DFT results

Q: What does MACE-MPA-0 (machine-learned potential) give for scheelite-type CaWO4 (uniaxially strained by +1.5% along [001])?
A: The energy difference ΔE with respect to the unstrained lattice is 0.823 meV per atom and the longitudinal stress in uniaxial tension (+) or compression (−) is 1.300 GPa.

Q: What does PET-OMAD-S (machine-learned potential) give for Sr2Ag2PSb (#187) (biaxially strained by +1.5% in the (10-10) plane)?
A: The energy difference ΔE with respect to the unstrained lattice is 3.332 meV per atom and the average in-plane stress (tensile positive) is 1.389 GPa.